First-principles data

At the r2SCAN level, Ni-site Ga (GaNi) in L12 MnNi₃ (sublattice concentration 1/24) shows a near-Fermi-level density of states (DOS, window half-width ≈ 0.4 eV) of 0.618 states/eV per atom, a spin polarisation near the Fermi level of -29.25 % and a largest local magnetic moment (spin contribution) of 3.639 μ_B. According to r2SCAN, Cu-site Ag (AgCu) (next to 2 Cu) in La₃NiCu₃ (P1̄) (sublattice concentration 1/12) has a near-Fermi-level density of states (DOS, window half-width ≈ 0.4 eV) of 0.723 states/eV per atom. At the r2SCAN level, Zn-site Ga (GaZn) (site 1 of 3) in Ba₂MgAg₃Zn₄ (C222) (sublattice concentration 1/12) shows a near-Fermi-level density of states (DOS, window half-width ≈ 0.4 eV) of 0.562 states/eV per atom. According to LDA, ordered Y₃GeSe₁.₅S₀.₅ (P1̄) has a near-Fermi-level density of states (DOS, window half-width ≈ 0.4 eV) of 0.293 states/eV per atom. At the optB88-vdW level, Ti-site Ta (TaTi) in Cu3Au-type TiIr₃ (sublattice concentration 1/8) shows a near-Fermi-level density of states (DOS, window half-width ≈ 0.4 eV) of 0.698 states/eV per atom. At the optB88-vdW level, Sc₃AsTe₂ (C2/c) shows a near-Fermi-level density of states (DOS, window half-width ≈ 0.4 eV) of 0.587 states/eV per atom. At the TPSS level, MnB₄ (Pnnm) shows a near-Fermi-level density of states (DOS, window half-width ≈ 0.4 eV) of 0.173 states/eV per atom, a spin polarisation near the Fermi level of -14.69 % and a largest local magnetic moment (spin contribution) of 0.612 μ_B. At the PBEsol level, HfZrCS (P-6m2) shows a near-Fermi-level density of states (DOS, window half-width ≈ 0.4 eV) of 0.209 states/eV per atom. At the PBEsol level, Sn-site Ga (GaSn) (next to 2 Ag, 1 Au and 3 Pd) in Pd₃Au₂AgSn₆ (C2/m) (sublattice concentration 1/18) shows a near-Fermi-level density of states (DOS, window half-width ≈ 0.4 eV) of 0.358 states/eV per atom. According to PBEsol, a neutral missing Mo atom (VMo) in MoSiC₂ (P4̄m2) (cell size N_atoms = 32) has a near-Fermi-level density of states (DOS, window half-width ≈ 0.4 eV) of 0.531 states/eV per atom. According to PBEsol, Bi-site Sb (SbBi) in BaPd₄BiP₂ (P4/mmm) (sublattice concentration 1/4) has a near-Fermi-level density of states (DOS, window half-width ≈ 0.4 eV) of 0.634 states/eV per atom. According to PBEsol, a neutral missing Al atom (VAl) in La₃FeAl₃Si₂ (P31m) (cell size N_atoms = 27) has a near-Fermi-level density of states (DOS, window half-width ≈ 0.4 eV) of 0.571 states/eV per atom, a spin polarisation near the Fermi level of -3.33 %, a total spin magnetic moment of the cell of 0.308 μ_B and a largest local magnetic moment (spin contribution) of 0.678 μ_B. At the HISS level, ScMo2Al2In2 (Imm2) shows a near-Fermi-level density of states (DOS, window half-width ≈ 0.4 eV) of 0.356 states/eV per atom, a shear modulus (VRH average) of 81.29 GPa, a Young's modulus (Voigt–Reuss–Hill average) of 204.8 GPa, a maximum phonon frequency at Γ (simulation cell) of 350.9 1/cm, a ΔE_mix vs. I4/mmm ScMo₂Al₄ and I4/mmm ScMo₂In₄ of 43.51 meV/atom and a Poisson's ratio (Voigt–Reuss–Hill average) of 0.259. According to r2SCAN, Sc substituting for Y in YRuSn3 (I4mm) (1 in 5) has a near-Fermi-level density of states (DOS, window half-width ≈ 0.4 eV) of 0.406 states/eV per atom. According to N12, Nb substituting for Ta in TaPt9Cu2 (P4/mmm) (1 in 4) has a near-Fermi-level density of states (DOS, window half-width ≈ 0.4 eV) of 0.868 states/eV per atom. According to HSE06, Pt-site Pb (PbPt) in Ca₂PtNiN (P4/mmm) (sublattice concentration 1/6) has a near-Fermi-level density of states (DOS, window half-width ≈ 0.4 eV) of 0.380 states/eV per atom. According to r2SCAN+SOC, a neutral missing B atom (VB) in Zr₄BN₃ (Pm3̄m) (cell size N_atoms = 32) has a near-Fermi-level density of states (DOS, window half-width ≈ 0.4 eV) of 0.296 states/eV per atom. According to rev-vdW-DF2, Ta2WTe3S3 (Cm) has a near-Fermi-level density of states (DOS, window half-width ≈ 0.4 eV) of 0.316 states/eV per atom. At the r2SCAN level, a neutral Al self-interstitial (Alᵢ) in RuPt₂CuAl₂ (P4̄m2) (cell size N_atoms = 24) shows a near-Fermi-level density of states (DOS, window half-width ≈ 0.4 eV) of 0.593 states/eV per atom. According to r2SCAN+SOC, a neutral Si-on-Te antisite defect (SiTe) in a sheet of Si₂Te₃ (cell size N_atoms = 30) has a near-Fermi-level density of states (DOS, window half-width ≈ 0.4 eV) of 0.297 states/eV per atom. According to vdW-DF-cx, a neutral Pd self-interstitial (Pdᵢ) in Pd₃AuSn₂Sb₆ (R3̄) (cell size N_atoms = 24) has a near-Fermi-level density of states (DOS, window half-width ≈ 0.4 eV) of 0.420 states/eV per atom. According to vdW-DF3-opt1, Cu substituting for Ge in Sc2CoAl4Ge2 (I4/mmm) (1 in 8) has a near-Fermi-level density of states (DOS, window half-width ≈ 0.4 eV) of 0.375 states/eV per atom. At the r2SCAN+SOC level, Sb substituting for As in La5In2As (I4/mcm) (1 in 4) shows a near-Fermi-level density of states (DOS, window half-width ≈ 0.4 eV) of 0.915 states/eV per atom. According to MGGAC, Hf substituting for Nb in Ta4NbW5 (P4/mmm) (1 in 4) has a near-Fermi-level density of states (DOS, window half-width ≈ 0.4 eV) of 0.783 states/eV per atom.